According to LDA, WTiO4 [I-4m2] has a cell volume per atom of 11 Å^3/atom.

At the PBEsol level, the (010) surface of Pd3P [Pnma] (11.1 Å film) shows a density of states within about 0.2 eV of the Fermi energy of 0.339 states/eV per atom.

According to HSE06, a thin (001)-oriented layer of cesium chloride (thickness ~14 Å, Tl replacing the outermost Cs atoms) has an ionization potential of 6.8 eV.

At the r2SCAN level, N replacing O in manganese dioxide [P4₂nm] (site fraction 1/24) (remark: doubtful) shows a total spin moment ms of the cell of 1 μB and a maximum local spin moment of 2.415 μB.

According to PBE, the neutral Ni vacancy (next to 4 Ni and 8 Pd) in intermetallic Pd₂Ni₃ [I4/mmm] (calculated in a cell of 25 atoms) has a density of states within about 0.4 eV of the Fermi energy of 1.491 states/eV per atom, a spin polarization near the Fermi level of -61.44 %, a total spin moment ms of the cell of 12.77 μB and a maximum local spin moment of 0.795 μB.

According to PBE, a barium zirconate(100) slab [I4/mcm] (9.0-Å-thick slab) has a calculated VBM–CBM gap of 3.6 eV. In the lab, bulk BaZrO3 (cubic perovskite, Pm-3m) shows a band gap of 5.3 eV.

According to PBEsol, a wurtzite indium antimonide(10-10) slab [P6₃mc] (8.0-Å-thick slab) has a CBM depth below vacuum of 3.9 eV. In the lab, InSb (cubic, F-43m) shows an electron affinity of 4.59 eV.

According to PET-MAD-S 1.6 (machine-learned potential), Sn₄PbSeTe₄ [I4mm] has a formation energy per atom of -0.3 eV/atom.

According to PBE+D3(BJ), a zinc-blende gallium antimonide(110) slab [F-43m] (6.6-Å-thick slab) (remark: doubtful: it includes the strain energy of another functional's geometry) has a γ_surf of 0.7 J/m^2.

At the PBE level, ordered MgHf₀.₅Ti₀.₅O₃ [R3m] shows a maximum phonon frequency at Γ (simulation cell) of 846.8 cm⁻¹ and a hole effective mass mh* harmonically averaged over directions of 1.660 m_e.

According to PBEsol, an ordered TiNiGe₀.₅Si₀.₅(010) slab [P2₁/m] (3.7-Å-thick slab) has a γ_surf of 2.3 J/m^2.

At the SevenNet-l3i5+D3(BJ) (machine-learned potential) level, an ordered Zr₀.₅Ti₀.₅O₂(001) slab [P2₁] (10.3-Å-thick slab) shows a γ_surf of 2.4 J/m^2.

According to PBE, an intermetallic RuAg₂(111) slab [Fm-3m] (7.2-Å-thick slab) has an average distance from each atom to its closest neighbor of 2.648 Å, a film thickness (nucleus to nucleus) of 4.952 Å and a minimum atomic pair distance r_min of 2.630 Å.

According to LDA, Sb substituting for Sn in SnSi3C2Ge2 [P3m1] (1 in 4) has a density of states within about 0.4 eV of the Fermi energy of 0.164 states/eV per atom.

According to PBEsol, O replacing N in tantalum molybdenum nitride (TaMoN) [P4/nmm] (site fraction 1/8) has a density of states within about 0.4 eV of the Fermi energy of 0.292 states/eV per atom.

At the r2SCAN+D3(BJ) level, a sheet of BiSbTe3 [R3m] (2 layers) (remark: doubtful) shows an ionization potential of 5.0 eV.

According to WC, Sb replacing Sn (next to 3 Ge and 1 Si) in Sn₂SiGe₃ [P3m1] (site fraction 1/8) (remark: doubtful: it includes the strain energy of another functional's geometry) has a ΔE_sub of 0.5 eV.

According to PET-MAD-S 1.6 (machine-learned potential), VBGe₂ [P3m1] has a lowest zone-center optical phonon frequency (negative if imaginary) of 145.4 cm⁻¹.

At the PBE level, the (0001) surface of ilmenite NiTiO3 [R-3] (9.0 Å film) (remark: not the ground state) shows a CBM depth below vacuum of 6.5 eV.

At the PET-OMat-S (machine-learned potential) level, the (10-10) surface of Pb2SnSeTe2 [P-3m1] (11.8 Å film) shows a γ_surf of 0.3 J/m^2.

At the PBEsol level, intermetallic WPt₆Al₆ [Cm] shows a density of states within about 0.4 eV of the Fermi energy of 0.401 states/eV per atom.

According to LDA, a Ti₆C₅N(010) slab [C2/m] (13.5-Å-thick slab) has a work function of 4.3 eV.

At the r2SCAN+D3(BJ) level, Cl replacing S (site 3 of 3) in hafnium tin sulfide (Hf₂SnS₆) [P-3m1] (site fraction 1/24) (remark: doubtful) shows a total spin moment ms of the cell of 0.177 μB and a maximum local spin moment of 0.028 μB.

At the PBEsol level, the (010) face of lanthanum yttrium scandium oxide (LaYSc₂O₆) [Cm] (3.5-Å-thick slab) shows a γ_surf of 1.1 J/m^2.

According to vdW-DF-cx, a two-dimensional crystal of ordered SnTe₀.₅SSe₀.₅ [Cm] (2-layer) (remark: doubtful) has a work function of 5.6 eV.

According to LDA, neutral interstitial O in rutile iridium oxide (24-atom supercell, Ir-rich conditions) (remark: doubtful: it includes the strain energy of another functional's geometry) has a formation enthalpy of 4.3 eV.

According to PBEsol, SiC₃ [P-4m2] has a theoretical density of 3.349 g/cc, an average distance from each atom to its closest neighbor of 1.685 Å, an average distance from Si to its 4 nearest neighbors of 1.831 Å and an average distance from C to its 4 nearest neighbors of 1.702 Å.

At the PBE level, intermetallic Fe₇Co [Im-3m] shows a density of states within about 0.4 eV of the Fermi energy of 0.859 states/eV per atom, a spin polarization near the Fermi level of 14.36 % and a maximum local spin moment of 2.328 μB.

At the LDA level, NaH3SO5 [Cc] (remark: doubtful: it includes the strain energy of another functional's geometry) shows a formation energy per atom of -1.6 eV/atom. Experiment gives it a formation enthalpy of -339.2 kcal/mol (monoclinic).

According to HSE06, an aluminum monoxycarbide(100) slab [Ima2] (7.9-Å-thick slab) has a CBM depth below vacuum of 4.2 eV.

At the r2SCAN level, seifertite (silica) [Pbcn] (remark: doubtful: it includes the strain energy of another functional's geometry) shows a formation energy per atom of -2.9 eV/atom. In experiments on SiO2 (phase not stated), the formation enthalpy is -217.7 kcal/mol (298 K, crystalline).

At the PBEsol+U level, the (001) surface of alpha-NaVO3 [C2/c] (5.5 Å film) (remark: doubtful: it includes the strain energy of another functional's geometry) shows a γ_surf of 0.4 J/m^2.